DFT results

| crystal | symmetry | case | theory | remark | result |
|---|---|---|---|---|---|
| interstitial H2 in an amorphous In–Ga–Zn oxide with atomic ratio In:Ga:Zn = 1:3:2 | - | mean over near-void sites | HSE06 + transition-state theory with r2SCAN prefactors | a learned potential made the glass; not checked against measurements | log10 of the lowest-barrier hop's rate per second (charge 0, H2 moves to another place, at 100 °C) -0.9; log10 of the lowest-barrier hop's rate per second (charge 0, H2 moves to another place, at 250 °C) 2.9; log10 of the lowest-barrier hop's rate per second (charge 0, H2 moves to another place, at 400 °C) 5.0 |
| α-GaN | - | point defect Ni_i, charge +1, spin 1/2, about Cs symmetry, nucleus: Ga with 4 N at 1.93 to 1.95 Å, 3.84 Å from the atom with the most spin | HSE06 | - | quadrupole coupling eQVzz/h of ⁶⁹Ga 8.00 MHz; field-gradient asymmetry η 0.58; net spin on the atom (in its Voronoi cell) 0.001 electrons; net s spin on the atom (in its PAW sphere) -0.001 electrons; net p spin on the atom (in its PAW sphere) -0.002 electrons; net d spin on the atom (in its PAW sphere) 0.001 electrons |
| [Fe(C2H3N3)2(H2O)4]³⁺ complex in water | - | octahedral, sextet, ligand bound by 2 ring N, protonated at ring N ×2; ligand, in any protonation state: 1,2,4-triazole | B3LYP-D4/C-PCM with no outer waters | - | O-H bond length of the most positive H 0.974 Å; zero-point energy 588.1 kJ/mol; coordination number of Fe 6 |
| elementary step NH2(ads) + O(ads) → NH(ads) + OH(ads) on the Al-terminated (100) surface of RuAl | - | - | harmonic transition-state theory on r2SCAN+rVV10//rev-vdW-DF2 | the same calculation in rev-vdW-DF2 missed its lab check on barriers; a lower minimum lies just before the saddle | log10 of the forward rate constant in s⁻¹ (200 °C, per site at unit coverages) 7.7; log10 of the forward rate constant in s⁻¹ (300 °C, per site at unit coverages) 8.7; log10 of the forward rate constant in s⁻¹ (400 °C, per site at unit coverages) 9.4 |
| star-C4 adsorbed on Al-terminated Al3Ti(110) | - | star-C4: three bare carbon atoms around a fourth | optB88-vdW//rev-vdW-DF2 | the same calculation in rev-vdW-DF2 missed its lab check | formation energy (against CH4(g) and H2(g)) 7.02 eV |
| freestanding monolayer 2H-WS2 with N2 at the S site | - | - | HSE06 | a charge is only barely stable | most stable charge with Fermi level in mid gap 0.00 e; highest stable charge 1 e; lowest stable charge -1 e |
| (Ga, La)-codoped w-AlN with Ga on 12.5% and La on 12.5% of cation sites | - | fully relaxed, single Al36Ga6La6N48 SQS | HSE06 | this method missed its lab check | computed band gap (counting any defect levels) 3.60 eV |
| sinoite (Si2N2O) | - | point defect V_N, ground-state configuration in each charge state | DD-r2SCAN | the same atoms are lower as another defect; not checked against measurements | transition level above valence band (+1/0) 3.87 eV; pressure coefficient of the transition level's height above the valence band (+1/0) 27 meV/GPa; pressure coefficient of the transition level's depth below the conduction band (+1/0) 36 meV/GPa |
| gaseous RuCp(dmpd) | - | name: (cyclopentadienyl)(2,4-dimethylpentadienyl)ruthenium | ωB97M-V//ωB97X-D3(BJ) | - | change in the cation's energy on relaxing from the neutral's geometry -0.44 eV |
| bare TiN(100) | - | reaction MoOF4 → MoOF3* + F* at a full inhibitor layer of aniline (bound by aniline → C6H6N* + ½ H2; 4.5 per nm²), 1.78 nm² cell | optB88-vdW//r2SCAN+rVV10 | not checked against measurements; the inhibitors move aside, over an unknown barrier; the top may be a constrained point on the way into the layer | transition-state energy (relative to the separated reactants) 0.39 eV; shift of the transition-state energy by the inhibitor (inhibited less uninhibited surface, each at its best site) 3.93 eV |
| 3C-SiC | F-43m, no. 216 | point defect Pd_Si, defect charge +2, conc. 1E20 cm-3, temp. 300 K, relaxation-time approx., w/o free-carrier scattering | HSE06 (partly with r2SCAN force constants) + T-matrix and Boltzmann transport | the same calculation in r2SCAN missed its lab check on dopants that give free carriers; the defect's scattering is probably a little low; may not be converged in the phonon mesh; from a small supercell, whose images affect the defect strongly | phonon frequency (below which 50% of the heat is carried) 2.4 THz; phonon mean free path (below which 50% of the heat is carried) 1000 nm |
| zinc-blende SiGe | F-43m | P on Ge's site next to interstitial O, an ordered alloy, in its lowest form at each charge | HSE06 | not checked against measurements | lowest principal value of the elastic dipole (positive if it expands the crystal) (charge +1, Fermi level at the valence band top) -0.6 eV; middle principal value of the elastic dipole (positive if it expands the crystal) (charge +1, Fermi level at the valence band top) -0.5 eV; highest principal value of the elastic dipole (positive if it expands the crystal) (charge +1, Fermi level at the valence band top) 12.4 eV |
| In-Sb bond breaking by acid hydrolysis (H3O⁺, aqueous) in the InCl2(H2O)-SbH2 cluster model of InSb | - | 3 additional explicit water molecules, 1 M etchant, hydrolysis | ωB97M-V/SMD//B3LYP-D4 | this method missed its lab check; includes the metal's uptake of water; the metal may hold too few waters | Gibbs energy of the reactant complex relative to the separated reactants (25 °C) 29.4 kJ/mol; Gibbs energy of the first transition state relative to the separated reactants (2 H transfers, 25 °C) 108.7 kJ/mol; Gibbs energy of the intermediate relative to the separated reactants (with the bond whole and no new group other than water on the metal, 25 °C) 42.9 kJ/mol; Gibbs energy of the product complex relative to the separated reactants (25 °C) 32.9 kJ/mol |
| clean (110) surface of tungsten | - | reaction Ru(tmm)(CO)3 → C7H5O3Ru* + H* (by C-H scission; Ru(tmm)(CO)3 = tricarbonyl(trimethylenemethane)ruthenium) at a full inhibitor layer of 3-hexyne (bound by hexyne → C6H9* + ½ H2; 3.4 per nm²), less one molecule per cell,, lateral cell area 1.48 nm², under 10 Pa of gas | transition-state theory on r2SCAN+rVV10 | not checked against measurements; assumes that the H is carried off; with estimated vibrations | log10 of the net rate per site in s⁻¹, ignoring competing reactions (150 °C) 2.5; log10 of the net rate per site in s⁻¹, ignoring competing reactions (250 °C) 1.4; log10 of the net rate per site in s⁻¹, ignoring competing reactions (350 °C) 0.7 |
| NH2 adsorbed on the clean Si-Co-Si-terminated CoSi2(111) surface | - | undissociated, 0.91 molecules/nm² | r2SCAN+rVV10 | - | deformation energy of the surface 0.20 eV; deformation energy of the adsorbate 0.05 eV; interaction energy of the deformed adsorbate and surface -3.92 eV; nonlocal dispersion term of the adsorption energy -0.14 eV; zero-point energy change on adsorption 0.22 eV; highest harmonic wavenumber of the adsorbate 3563 cm-1 |
| the gas-phase protolysis TaBr5 + HI → TaBr4I + HBr | - | - | transition-state theory with Eckart tunneling on ωB97M-V//ωB97X-D3(BJ) | this method missed its lab check on rates | log10 of the rate constant in cm³ molecule⁻¹ s⁻¹ (100 °C, high-pressure limit) -17.7; log10 of the rate constant in cm³ molecule⁻¹ s⁻¹ (200 °C, high-pressure limit) -16.8; log10 of the rate constant in cm³ molecule⁻¹ s⁻¹ (300 °C, high-pressure limit) -16.1; log10 of the rate constant in cm³ molecule⁻¹ s⁻¹ (400 °C, high-pressure limit) -15.7 |